Simulation summary

1. Ba$_{2}$CaSe$_{2}$F$_{2}$ [P$\bar{4}$m2]: SevenNet-0+D3(BJ) (machine-learned potential) average volume per atom 26.9 Å³/atom
2. PdNiGe [P4/nmm]: SevenNet-l3i5 (machine-learned potential) average volume per atom 13.9 Å³/atom
3. LaCoSi2 [Cmcm]: PBEsol average volume per atom 17.4 Å³/atom
4. ZrTiSnS$_{6}$ [R3]: LDA average volume per atom 20.2 Å³/atom
5. CaTaN$_{2}$ [I4$_{1}$/amd]: r2SCAN average volume per atom 11.9 Å³/atom
6. Ca$_{3}$Ga$_{3}$Sn$_{2}$VO$_{14}$ [P321]: r2SCAN average volume per atom 13.0 Å³/atom
7. SrYF$_{5}$ [P4/mmm]: SevenNet-0+D3(BJ) (machine-learned potential) average volume per atom 13.3 Å³/atom
8. Cu$_{6}$Pb [R$\bar{3}$m]: r2SCAN-L average volume per atom 14.4 Å³/atom